According to HSE12s, Mg2Cd4ZnS7 (R3m) (on the lattice of Mg2Cd4ZnSe7) has a calculated smallest direct gap of 2.226 eV.